c-Si, Sb-Pt pair (Sb_Si–Pt_Si), in its lowest form at each charge by r2SCAN meta-GGA => lowest diagonal component of the elastic dipole tensor in its principal axes, for charge state +1 and a Fermi level at the valence band edge (positive if it swells the crystal) 0.7 eV, median eigenvalue of P_ij for q = +1 and E_F = E_v (positive = lattice expansion) 0.7 eV, highest principal component of the elastic dipole tensor, P_max (charge state +1, Fermi level at the valence band maximum, positive for expansion of the host) 17.5 eV
missing oxygen atom near the interface of o-HfO2(100) on a-SiO2, 3.3 Å into the amorphous SiO2 from interface 2, at a site bonded to 2 Si by HISS (remark: one site in one model; the same calculation in HSE06 missed its lab check) => trap energy above the o-HfO2 valence band maximum, +2/0 transition 2.15 eV
Nb-alloyed KTaO3 perovskite with 4 Nb on the Ta sublattice per 8 formula units, one quasi-random cell, stress-free, space group Cc, pseudocubic axes a ≤ b ≤ c by DFT-LDA (remark: not checked against measurements) => lattice parameter a 3.959 Å, unit cell parameter b 3.959 Å, unit-cell dimension c 3.959 Å, V_cell/Z 62.06 Å³, average M–X–M angle between connected octahedra 176.6 deg
the reaction Al(CH3CH(CH2)CH3)2(Me-amd)* → Al(CH3CH(CH2)CH3)(Me-amd)* + CH3CH(CH2)CH3* on Al/Ru-terminated RuAl(110), Me-amd: N,N'-dimethylacetamidinate by optB88-vdW//rev-vdW-DF2 (remark: this method puts whole depositions too far uphill) => reaction energy for separately adsorbed reactants and products -0.36 eV
α-cristobalite SiO2(101) with a surface NH2 density of 4.9 nm⁻², band of the symmetric N-H stretch of weakly hydrogen-bonded NH2 bonded to Si (2 modes per cell) at the reacting site after the step N-H* + HfCl4 → N-HfCl3* + HCl, 1.6 nm² cell by rev-vdW-DF2 (remark: one of several forms of this termination; the product may have lower forms) => ⟨d⟩ of the stretching bonds 1.025 Å
W(110) surface with θ_O = 0.5 ML in threefold hollow sites and (2×1) order, recoil ejection of O from the surface, kick 25° from the outward normal at a random open azimuth to the O atom, which has 3 O-W bonds to the surface and is outermost, 1.13 nm² cell at 0 K by r2SCAN meta-GGA => mean oxygen-tungsten bond length to the surface before the kick 2.05 Å, Bader effective charge of the struck oxygen atom before momentum transfer -1.04 e, average QTAIM charge of the W atoms directly bonded to it before the impulse 0.51 e
gas-phase ligand exchange via proton transfer IrCl(CO)3 + CH3CH(CH3)OH → Ir(CH3CH(CH3)O)(CO)3 + HCl by ωB97X-D3(BJ) => internuclear separation of the reacting Ir–Cl bond in the first reactant 2.33 Å, Mayer bond order (MBO) of the reactive Ir–Cl bond in the first reactant 0.75, Ir partial charge in the first reactant (Hirshfeld scheme) 0.00 e, length of the hydrogen–oxygen bond that reacts in the second reactant 0.96 Å, Mayer bond order of the second reactant's reacting hydrogen–oxygen bond 0.98
bare Mo(110), C atom (bonded to 2 H, N and C) of intact adsorbed HNEtMe, coverage 0.89 per nm² by r²SCAN ΔSCF on r²SCAN+rVV10 geometries (remark: not checked against measurements) => core-level C 1s binding-energy shift (relative to C bonded to 2 H, N and C in gaseous HNEtMe, after adding the adsorbate-free surface's work function) -0.63 eV, initial-state part of the C 1s shift (relative to C bonded to 2 H, N and C in gaseous HNEtMe, after adding the adsorbate-free surface's work function) 1.75 eV, final-state (screening) part of the C 1s shift (relative to C bonded to 2 H, N and C in gaseous HNEtMe, after adding the adsorbate-free surface's work function) -2.38 eV
amorphous In-Ga-Zn-O (In:Ga:Zn = 5:1:3), O atom (neighbours Zn at 2.02 Å (which has 4 O), In at 2.04 Å (4 O), Zn at 2.13 Å (4 O), In at 2.23 Å (6 O); 2.51 Å from the defect) at an O vacancy (charge +2; the missing O was bonded to 2 In and 2 Zn; nearest metals In at 2.1 Å, Zn at 2.2 Å, In at 2.6 Å, Zn at 2.8 Å and In at 3.4 Å), 1 eV broadening, energy scale calibrated to ZnO's measured peak by r²SCAN with half a core hole (remark: such values missed their lab check; a learned potential made the glass) => E_onset (O K-edge, σ = 0.25 Mb) 531.12 eV, intensity-weighted mean energy of the O K-edge absorption (528–548 eV) 538.18 eV, position of the 1st of 3 absorption peaks at the O K edge 535.6 eV, hν at the 2nd of 3 O K-edge absorption maxima 538.4 eV, energy of the 3rd of 3 absorption maxima at the oxygen K edge 540.2 eV
cuprite Cu2O, N at an interstitial site, in the growth that favours it most, with chemical potentials relative to the elements of -1.03 eV for N by r²SCAN with HSE06 band edges (remark: a lower state may be missing; the defect may not keep this charge in a larger cell; not checked against measurements) => defect formation energy at the valence band maximum (q = +2) 3.95 eV
amorphous In-Zn mixed oxide with a molar In-to-Zn ratio of 5:1, H atom (neighbours In at 1.83 Å (which has 5 O), In at 2.27 Å (5 O), In at 2.40 Å (5 O); nearest O at 2.70 and 2.81 Å) at interstitial H (charge -1; as H on metal; nearest metals In at 1.8 Å, In at 2.3 Å, In at 2.4 Å, In at 3.6 Å and In at 3.7 Å) by HSE06 on r²SCAN geometries (remark: such values missed their lab check, which had only other elements; a learned potential made the glass; usually not the lowest form at this charge; includes a lasting rearrangement of the glass) => ²H C_Q 0.047 MHz, quadrupolar asymmetry 0.46
N vacancy with added H near the Al2O3/GaN(0001) interface, 4.1 Å into the GaN from interface 1, the Ga face, (0001), of GaN against Al2O3 by HSE06 hybrid DFT (remark: one site in one model; a metastable level; the passivant doesn't stay bonded at the defect; its depth differs with its charge; this method missed its lab check) => (+4/+3) charge transition level above the VBM of GaN 0.39 eV